Calculated properties

Crystal & Symmetry & Case & Functional & Remark & Electron effective mass [m₀] \\
\hline
C4H9Cl2F3O3PSSb & P2_1/c & - & HSE06+D3(BJ) & doubtful: the cell isn't fully relaxed & 2.55 \\
C14H6Mn2O6 & P-1 & under 3 GPa pressure & HSE06+D3 & - & 5.18 \\
Cd2Mg3S3Se2 & Imm2 & - & DFT (r2SCAN) & - & 0.22 \\
Ba3SrGe2O6 & P-3m1 & +2% biaxial strain in the (10-10) plane, other dimensions held & hybrid DFT (HSE06) & doubtful & 0.96 \\
Na5InF8 & I-4 & - & DFT (r2SCAN) & - & 0.64 \\
ordered GaSe0.5S0.5 & Cm & - & DFT (LDA) & - & 0.29 \\
SnTiBr6 & C2/m & - & r2SCAN+D3(BJ) & doubtful & 0.86 \\
LaSH & P-6m2 & under 3 GPa pressure & DFT (r2SCAN) & - & 0.40 \\